Calculated properties

formula  case  theory  remark  result
free-standing (101) slab of polar orthorhombic (Pca21) Hf₀.₅Zr₀.₅O₂ with 8 cation layers  polar c axis, alternating Hf and Zr planes, 1×2 supercell, 1 F⁻ adsorbed on the positive surface and 1 O replaced by F on the negative surface per 74 Å² cell  r2SCAN+rVV10  not checked against measurements  interlayer spacing between cation layers 1 and 2 (numbered from the positively polarized surface) 1.401 Å; interlayer spacing between cation layers 2 and 3 (numbered from the positively polarized surface) 1.991 Å; interlayer spacing between cation layers 3 and 4 (numbered from the positively polarized surface) 1.772 Å; interlayer spacing between cation layers 4 and 5 (numbered from the positively polarized surface) 1.847 Å; interlayer spacing between cation layers 5 and 6 (numbered from the positively polarized surface) 1.801 Å; interlayer spacing between cation layers 6 and 7 (numbered from the positively polarized surface) 1.928 Å
isolated slab with 8 metal-atom layers built from bulk P42/nmc HfO₂ in the (112) orientation  indexing cell: 3.6 × 3.6 × 5.2 Å, surface substitution: 3 O by 2 N, substitutions per face: 1 per 36 Å² cell  r2SCAN+rVV10  not checked against measurements; the film left that phase as it relaxed, and what it became depends on the search  interlayer spacing between cation layers 1 and 2 (numbered from the surface with the higher vacuum level) 1.478 Å; interlayer spacing between cation layers 2 and 3 (numbered from the surface with the higher vacuum level) 1.926 Å; interlayer spacing between cation layers 3 and 4 (numbered from the surface with the higher vacuum level) 1.942 Å; interlayer spacing between cation layers 4 and 5 (numbered from the surface with the higher vacuum level) 1.925 Å; interlayer spacing between cation layers 5 and 6 (numbered from the surface with the higher vacuum level) 1.940 Å; interlayer spacing between cation layers 6 and 7 (numbered from the surface with the higher vacuum level) 1.928 Å
freestanding (111)-oriented monoclinic ZrO₂ (P21/c) thin film with a thickness of 5 cation layers  each surface carrying 1 added HCl per 49 Å²  r2SCAN+rVV10  not checked against measurements  cation layer 1–2 spacing (surface layer = 1, avg. of both sides) 2.845 Å; cation layer 2–3 spacing (surface layer = 1, avg. of both sides) 2.850 Å